Relaxed structures from a DFT study of N on C's site at the perfect screw dislocation in SiC (F-43m)

They can include metastable forms and reference structures, such as a clean host or a free molecule. Learned potentials proposed many of the starting structures, and made any amorphous part.

The defect in the dipole's cell (C287NSi288, charge +1), relaxed in r2SCAN:
576
Lattice="16.3671 -15.1168 1.5399 15.8743 15.1168 -1.5401 0 0 12.3218" pbc="T T T"
Si 23.155 7.869 -0.754
C 10.64 7.192 -0.568
C 21.362 7.271 -0.599
Si 10.641 5.306 -0.52
Si 12.422 7.831 -0.462
Si 19.551 10.425 -0.463
C 14.234 4.708 -0.384
C 19.58 4.763 -0.449
Si 16.006 5.359 -0.382
C 16 7.245 -0.412
Si 17.777 7.893 -0.444
C 12.419 9.717 -0.43
C 17.771 9.78 -0.399
Si 14.194 10.366 -0.362
Si 14.258 2.823 -0.276
C 14.174 12.253 -0.248
Si 15.937 12.911 -0.22
C 10.922 -0.393 0.047
Si 26.043 0.265 0.039
Si 31.334 0.307 0.018
C 15.876 14.797 -0.027
Si 4.422 0.368 0.069
C 19.777 -2.797 0.315
Si 10.877 -2.281 0.295
C 4.373 2.248 0.298
Si 27.701 2.795 0.33
Si 21.552 -2.154 0.384
C 25.919 2.142 0.427
C 9.128 -2.992 0.522
Si 6.146 2.867 0.504
Si 9.096 -4.819 0.599
C 6.142 4.754 0.584
C 23.407 -5.346 0.675
Si 24.069 5.341 0.683
C 24.066 7.225 0.732
C 7.286 -5.366 0.838
Si 7.937 5.336 0.817
C 7.944 7.225 0.775
Si 25.205 -4.774 0.937
C 22.263 4.772 0.904
Si 9.743 7.813 0.938
C 25.205 -2.892 1.037
Si 22.234 2.921 0.964
Si 20.462 7.908 0.979
C 20.461 9.796 1.031
Si 5.422 -2.137 1.144
C 8.27 -0.463 1.121
C 9.803 2.144 1.074
C 11.551 4.683 1.066
Si 13.329 5.327 1.132
Si 18.678 5.388 1.101
C 13.322 7.213 1.096
C 18.679 7.271 1.079
Si 15.099 7.861 1.13
Si 11.526 10.332 1.105
C 3.651 -2.8 1.201
Si 26.975 -2.265 1.244
C 20.482 2.262 1.201
Si 11.573 2.795 1.176
C 16.906 4.738 1.167
C 15.091 9.747 1.169
Si 16.865 10.398 1.169
C 15.16 2.195 1.301
Si 16.921 2.853 1.272
C 16.838 12.284 1.285
Si 20.482 0.388 1.446
C 26.924 -0.378 1.534
C 18.761 -0.286 1.535
Si 1.751 0.339 1.549
Si 9.946 0.265 1.461
Si 15.219 0.308 1.506
C 13.471 -0.351 1.554
C 5.317 -0.257 1.577
Si 28.689 0.279 1.577
C 15.406 -12.923 1.749
Si 13.517 -2.236 1.746
Si 17.175 -12.267 1.772
C 17.086 -2.83 1.769
Si 18.849 -2.175 1.786
C 28.61 2.165 1.815
Si 3.475 2.875 1.841
C 17.154 -10.38 1.878
Si 13.581 -9.79 1.916
Si 18.931 -9.734 1.941
Si 15.348 -7.256 1.919
C 15.338 -5.369 1.882
Si 17.112 -4.719 1.882
C 11.755 -2.89 1.851
C 11.798 -10.435 1.98
C 13.569 -7.904 1.953
C 18.926 -7.845 1.968
C 20.708 -5.315 2.019
Si 11.765 -4.774 1.956
Si 8.181 -2.251 2.009
Si 9.987 -7.288 2.117
Si 20.709 -7.209 2.066
C 9.986 -5.41 2.119
C 22.511 -2.789 2.059
Si 6.997 0.444 2.106
C 7.052 2.308 2.097
Si 25.012 2.796 2.075
Si 22.502 -4.703 2.15
C 24.978 4.683 2.155
Si 23.157 7.877 2.325
Si 6.378 -4.696 2.441
C 23.185 2.245 2.415
C 8.858 4.695 2.431
C 26.118 -5.434 2.487
C 6.386 -2.796 2.538
Si 8.858 2.803 2.495
Si 21.356 5.396 2.481
C 10.641 7.194 2.521
C 21.364 7.273 2.482
Si 24.317 -2.279 2.582
C 19.578 4.764 2.633
Si 10.646 5.309 2.565
Si 12.423 7.83 2.622
Si 17.775 7.891 2.638
Si 19.549 10.42 2.618
Si 19.575 2.887 2.739
C 14.229 4.703 2.698
Si 16.003 5.356 2.7
C 15.998 7.242 2.669
C 12.419 9.716 2.656
C 17.769 9.776 2.682
Si 14.193 10.366 2.722
C 27.89 -2.9 2.759
Si 2.729 -2.175 2.807
Si 23.067 0.462 2.772
C 12.478 2.16 2.78
C 17.82 2.229 2.832
Si 14.25 2.816 2.806
C 14.173 12.253 2.837
Si 29.651 -2.239 2.856
Si 15.937 12.912 2.865
C 21.424 -0.266 3.035
Si 12.531 0.279 3.044
Si 17.857 0.343 3.033
C 10.73 -0.377 3.133
C 29.616 -0.352 3.057
C 2.63 -0.292 3.057
C 16.119 -0.321 3.072
Si 31.36 0.308 3.091
Si 4.365 0.36 3.141
C 15.878 14.798 3.065
Si 26.1 0.266 3.161
C 18.075 -12.891 3.29
Si 14.509 -12.297 3.325
C 14.418 -2.866 3.302
Si 16.177 -2.207 3.271
C 14.481 -10.41 3.432
Si 16.258 -9.76 3.428
C 18.016 -5.337 3.449
Si 14.439 -4.752 3.414
C 19.77 -2.8 3.394
Si 10.834 -2.253 3.375
C 4.371 2.251 3.38
Si 27.708 2.798 3.417
C 19.828 -10.358 3.489
C 16.247 -7.873 3.46
Si 12.672 -7.285 3.511
Si 18.026 -7.228 3.491
C 12.666 -5.402 3.482
Si 19.795 -4.698 3.514
Si 21.543 -2.166 3.468
C 24.418 -0.478 3.504
C 25.928 2.143 3.515
Si 10.898 -9.808 3.565
Si 21.608 -9.728 3.629
C 10.889 -7.928 3.613
C 21.608 -7.846 3.639
C 9.046 -2.822 3.598
Si 6.136 2.923 3.595
Si 9.066 -4.744 3.676
C 6.138 4.784 3.672
Si 23.401 -7.253 3.799
C 23.409 -5.366 3.752
Si 24.065 5.338 3.762
C 24.063 7.223 3.808
C 7.281 -5.349 3.918
Si 7.941 5.343 3.9
C 7.945 7.231 3.858
Si 25.224 -4.833 3.995
C 22.266 4.745 3.974
Si 9.741 7.82 4.03
C 25.255 -2.999 4.074
Si 22.234 2.876 4.07
Si 20.458 7.904 4.059
C 20.454 9.788 4.113
Si 5.423 -2.158 4.223
C 9.784 2.117 4.178
C 11.545 4.673 4.151
C 16.905 4.737 4.248
Si 13.326 5.322 4.215
Si 18.677 5.387 4.183
C 13.32 7.21 4.179
C 18.676 7.269 4.16
Si 15.099 7.86 4.212
Si 11.523 10.332 4.192
C 3.649 -2.811 4.28
Si 27.009 -2.29 4.309
C 20.475 2.242 4.275
Si 11.563 2.78 4.266
C 15.091 9.747 4.252
Si 16.867 10.399 4.25
C 15.16 2.194 4.38
Si 16.92 2.853 4.354
C 16.841 12.286 4.367
Si 20.488 0.362 4.53
C 13.469 -0.355 4.603
C 27.051 -0.398 4.574
C 5.258 -0.291 4.635
C 18.75 -0.289 4.602
Si 1.756 0.34 4.644
Si 15.215 0.306 4.569
Si 28.751 0.276 4.644
Si 6.978 0.417 4.623
Si 9.899 0.241 4.72
C 15.415 -12.922 4.829
Si 13.512 -2.24 4.815
Si 17.181 -12.267 4.852
C 11.75 -2.896 4.908
C 17.081 -2.832 4.85
Si 18.842 -2.176 4.866
C 28.622 2.161 4.893
Si 3.476 2.876 4.926
C 17.156 -10.38 4.959
Si 13.582 -9.788 4.998
Si 18.932 -9.736 5.021
C 13.569 -7.903 5.036
C 18.924 -7.85 5.047
Si 15.348 -7.256 5.001
C 15.336 -5.369 4.965
Si 11.762 -4.778 5.025
Si 17.11 -4.721 4.964
C 11.8 -10.433 5.065
Si 20.706 -7.219 5.144
C 20.7 -5.331 5.096
C 22.488 -2.833 5.113
Si 9.984 -7.29 5.18
C 9.982 -5.412 5.168
Si 22.489 -4.724 5.222
C 24.387 -0.489 5.179
C 7.042 2.241 5.156
Si 24.966 2.799 5.167
C 24.97 4.689 5.236
Si 8.174 -2.302 5.266
Si 23.155 7.869 5.406
Si 6.368 -4.711 5.529
Si 24.3 -2.326 5.49
C 23.154 2.244 5.541
C 8.849 4.692 5.511
C 26.112 -5.421 5.583
C 6.367 -2.824 5.64
C 8.263 -0.472 5.607
Si 8.838 2.797 5.574
Si 10.641 5.307 5.648
Si 21.357 5.391 5.56
C 10.639 7.194 5.604
C 21.362 7.267 5.557
C 19.579 4.758 5.711
Si 12.422 7.83 5.705
Si 17.777 7.893 5.718
C 12.418 9.716 5.739
Si 19.551 10.425 5.698
Si 19.582 2.878 5.819
C 14.234 4.708 5.779
Si 16.006 5.359 5.781
C 16 7.244 5.751
C 17.771 9.78 5.763
Si 14.192 10.365 5.804
C 27.884 -2.902 5.851
Si 2.734 -2.17 5.889
Si 29.645 -2.242 5.943
C 12.497 2.163 5.863
C 17.821 2.225 5.915
Si 14.258 2.822 5.887
C 14.17 12.251 5.921
Si 15.934 12.91 5.947
C 2.66 -0.286 6.147
C 21.339 -0.308 6.077
Si 26.035 0.235 6.057
Si 12.614 0.279 6.122
Si 17.855 0.34 6.11
Si 23.049 0.427 6.082
C 15.873 14.796 6.146
C 10.922 -0.393 6.209
C 29.605 -0.356 6.156
C 16.106 -0.321 6.154
Si 31.35 0.306 6.185
Si 4.423 0.369 6.232
C 18.076 -12.89 6.374
Si 14.515 -12.295 6.406
C 14.409 -2.862 6.383
Si 16.172 -2.207 6.351
C 14.483 -10.41 6.512
Si 16.259 -9.76 6.508
C 16.247 -7.874 6.541
C 18.015 -5.342 6.53
Si 14.434 -4.749 6.495
C 19.763 -2.815 6.47
Si 10.876 -2.281 6.456
Si 21.529 -2.165 6.516
C 4.374 2.25 6.461
Si 27.69 2.779 6.485
C 19.829 -10.355 6.571
Si 10.89 -9.804 6.646
Si 12.667 -7.281 6.592
Si 18.025 -7.229 6.571
C 12.658 -5.395 6.563
Si 19.793 -4.703 6.592
C 25.899 2.112 6.572
Si 21.608 -9.719 6.72
C 10.881 -7.915 6.694
C 21.609 -7.836 6.723
C 9.128 -2.992 6.683
Si 6.147 2.87 6.666
C 6.143 4.758 6.746
C 23.404 -5.347 6.831
Si 9.096 -4.819 6.76
Si 24.065 5.348 6.845
Si 23.403 -7.241 6.882
C 7.942 7.236 6.937
C 24.066 7.23 6.893
C 7.285 -5.366 6.998
Si 7.938 5.343 6.979
Si 25.196 -4.759 7.068
C 25.186 -2.857 7.13
Si 22.259 2.919 7.128
C 22.262 4.777 7.063
Si 9.734 7.839 7.101
Si 20.463 7.907 7.139
C 9.803 2.145 7.236
C 11.551 4.685 7.23
C 18.68 7.27 7.239
C 20.462 9.795 7.19
Si 5.423 -2.137 7.305
C 8.27 -0.463 7.282
Si 11.573 2.796 7.339
C 16.907 4.737 7.329
Si 13.329 5.327 7.295
Si 18.68 5.387 7.262
C 13.322 7.214 7.26
Si 15.099 7.861 7.293
C 15.091 9.747 7.333
Si 11.516 10.347 7.266
Si 16.865 10.398 7.331
C 3.651 -2.8 7.363
Si 26.97 -2.261 7.378
C 20.495 2.247 7.356
Si 16.923 2.852 7.436
C 16.837 12.283 7.448
C 15.161 2.194 7.464
C 26.886 -0.383 7.628
Si 9.946 0.266 7.623
Si 20.479 0.358 7.59
C 13.471 -0.351 7.718
C 5.318 -0.257 7.739
C 18.749 -0.294 7.693
Si 1.749 0.339 7.717
Si 15.219 0.308 7.67
Si 28.666 0.274 7.71
C 15.412 -12.922 7.912
Si 17.179 -12.265 7.935
C 17.084 -2.833 7.929
Si 13.517 -2.237 7.908
Si 18.847 -2.179 7.945
C 17.156 -10.378 8.04
C 15.336 -5.371 8.043
Si 17.111 -4.722 8.043
C 11.755 -2.889 8.013
C 28.6 2.157 7.97
Si 3.475 2.877 8.004
C 11.792 -10.445 8.139
Si 13.577 -9.795 8.075
Si 18.932 -9.732 8.102
C 13.567 -7.907 8.114
C 18.928 -7.843 8.129
Si 15.347 -7.258 8.08
Si 11.765 -4.773 8.118
Si 20.711 -7.205 8.226
C 20.711 -5.31 8.178
C 22.517 -2.774 8.202
Si 8.181 -2.25 8.17
Si 24.983 2.808 8.24
Si 9.986 -7.286 8.279
C 9.986 -5.409 8.28
Si 22.503 -4.69 8.306
Si 6.998 0.445 8.268
C 7.053 2.31 8.258
C 24.981 4.694 8.313
Si 23.108 0.443 8.476
Si 23.158 7.88 8.487
C 26.098 -5.387 8.647
Si 6.379 -4.696 8.602
C 23.19 2.294 8.625
C 8.858 4.7 8.591
Si 21.36 5.4 8.643
C 21.364 7.277 8.643
C 6.387 -2.796 8.699
Si 24.314 -2.235 8.654
Si 8.858 2.806 8.656
Si 10.644 5.318 8.724
C 10.637 7.209 8.678
C 19.582 4.763 8.791
C 16 7.242 8.83
Si 12.421 7.838 8.782
Si 17.777 7.89 8.798
C 12.413 9.725 8.815
C 17.77 9.775 8.842
Si 19.55 10.419 8.778
C 27.863 -2.885 8.921
C 12.479 2.16 8.941
Si 19.588 2.883 8.892
C 14.231 4.703 8.859
Si 16.005 5.356 8.861
Si 14.189 10.37 8.882
Si 2.728 -2.176 8.97
Si 29.631 -2.237 9.018
N 24.433 -0.505 9.018
C 17.828 2.227 8.993
Si 14.251 2.816 8.968
C 14.163 12.257 8.997
Si 15.929 12.911 9.025
C 29.569 -0.352 9.219
C 2.629 -0.293 9.221
C 16.125 -0.32 9.237
C 21.473 -0.248 9.168
Si 12.532 0.279 9.206
Si 17.865 0.342 9.195
C 15.863 14.797 9.224
C 10.731 -0.376 9.294
Si 26.008 0.23 9.258
Si 31.333 0.306 9.256
Si 4.365 0.36 9.304
Si 16.182 -2.207 9.433
C 18.075 -12.89 9.454
Si 14.502 -12.301 9.484
C 14.421 -2.866 9.464
Si 10.834 -2.252 9.537
C 4.371 2.251 9.541
C 14.477 -10.414 9.592
Si 16.256 -9.761 9.588
C 16.247 -7.873 9.621
C 12.667 -5.401 9.643
C 18.02 -5.334 9.61
Si 14.44 -4.752 9.575
C 19.783 -2.793 9.551
Si 21.558 -2.132 9.609
Si 27.687 2.778 9.57
C 19.829 -10.355 9.65
Si 10.896 -9.808 9.724
Si 12.672 -7.286 9.672
Si 18.027 -7.225 9.651
Si 19.802 -4.689 9.673
C 25.895 2.11 9.663
Si 21.609 -9.722 9.791
C 10.891 -7.928 9.774
C 21.61 -7.837 9.8
Si 9.067 -4.743 9.837
C 9.047 -2.821 9.759
Si 6.136 2.925 9.756
C 6.139 4.787 9.832
C 23.404 -5.342 9.914
Si 24.065 5.342 9.922
Si 23.401 -7.236 9.961
C 7.944 7.239 10.017
C 24.065 7.227 9.97
C 7.281 -5.347 10.08
C 22.264 4.762 10.142
Si 7.941 5.349 10.06
Si 25.2 -4.763 10.16
C 25.201 -2.886 10.238
Si 22.261 2.892 10.19
Si 9.736 7.838 10.184
Si 20.459 7.905 10.221
C 9.784 2.117 10.337
C 11.545 4.675 10.307
Si 18.679 5.386 10.341
C 13.321 7.212 10.336
C 18.678 7.268 10.32
C 20.455 9.788 10.274
C 3.651 -2.812 10.44
Si 5.424 -2.159 10.383
C 20.493 2.261 10.434
Si 11.563 2.781 10.425
C 16.907 4.737 10.409
Si 13.326 5.323 10.373
Si 15.099 7.861 10.371
C 15.091 9.748 10.409
Si 11.517 10.346 10.35
Si 16.867 10.399 10.409
Si 26.973 -2.262 10.477
C 15.162 2.194 10.54
Si 16.924 2.853 10.512
C 16.841 12.286 10.524
Si 20.525 0.389 10.648
C 26.928 -0.381 10.745
Si 15.219 0.307 10.731
C 13.472 -0.354 10.765
C 5.259 -0.292 10.795
C 18.783 -0.283 10.764
Si 1.747 0.339 10.804
Si 28.679 0.275 10.804
Si 6.978 0.418 10.784
Si 9.899 0.241 10.88
C 15.405 -12.924 10.989
Si 17.175 -12.268 11.013
C 17.092 -2.828 11.011
Si 13.515 -2.239 10.976
Si 18.858 -2.17 11.024
C 17.154 -10.381 11.119
C 15.34 -5.368 11.126
Si 17.115 -4.718 11.125
C 11.752 -2.895 11.069
C 28.605 2.16 11.053
Si 3.473 2.875 11.086
C 11.791 -10.446 11.222
Si 13.576 -9.795 11.158
Si 18.931 -9.734 11.182
C 13.568 -7.907 11.197
C 18.926 -7.846 11.209
Si 15.348 -7.257 11.162
Si 11.764 -4.778 11.185
Si 9.986 -7.288 11.34
Si 20.709 -7.211 11.306
C 9.984 -5.41 11.329
C 20.706 -5.318 11.259
C 22.497 -2.795 11.289
C 7.042 2.24 11.316
Si 24.985 2.793 11.32
Si 22.494 -4.698 11.388
Si 8.175 -2.301 11.427
C 24.974 4.685 11.394
C 26.101 -5.391 11.737
Si 6.368 -4.71 11.691
C 23.16 2.278 11.698
Si 8.838 2.797 11.733
C 8.849 4.691 11.669
Si 21.358 5.395 11.717
C 6.368 -2.823 11.801
Si 24.29 -2.27 11.759
C 8.263 -0.472 11.768
C 27.868 -2.887 12.011
Si 2.734 -2.17 12.048
C 12.497 2.164 12.021
Si 19.582 2.885 11.971
Si 29.634 -2.237 12.102
Si 23.011 0.503 12.063
C 17.825 2.228 12.073
C 24.396 -0.485 12.183
C 29.573 -0.351 12.31
C 2.659 -0.287 12.303
C 16.117 -0.318 12.314
C 21.381 -0.262 12.282
Si 12.614 0.279 12.282
Si 17.869 0.344 12.268
C 18.072 -12.891 12.534
C 14.413 -2.86 12.543
Si 16.178 -2.205 12.511
Si 14.504 -12.299 12.565
C 14.479 -10.412 12.672
C 19.828 -10.356 12.731
Si 16.257 -9.761 12.668
C 16.248 -7.874 12.701
Si 18.027 -7.226 12.732
C 12.66 -5.395 12.724
C 18.02 -5.336 12.691
Si 14.436 -4.748 12.655
Si 10.892 -9.804 12.805
Si 12.668 -7.281 12.752
Si 19.799 -4.694 12.755
Si 21.607 -9.719 12.881
C 10.882 -7.915 12.853
C 21.609 -7.836 12.884
Si 23.402 -7.24 13.043
